Formula & Space group & System & Theory & Result \\
\hline
Na2PtH6 & Fm-3m & +3% biaxial strain in the (001) plane, other dimensions held & LDA (VWN) & computed bandgap 3.27 eV \\
Fe$_2$Ni$_3$ & R-3m & (0001) biaxial strain, ε = +0.75% & MACE-MPA-0 (machine-learned potential) & mean atomic volume 11.6 Å³ per atom \\